First-principles data

According to hybrid DFT (HSE06), the (11-20) surface of HgInPSe (R3m) (8.4 Å film) has a computed smallest direct gap of 1.687 eV.